Simulation summary

NbO(AsO₄) [Cc, #9], neutral O vacancy defect (Vac_O)
functional: r2SCAN with the RPA's correction
O vacancy formation energy with RPA correction: 2.62 eV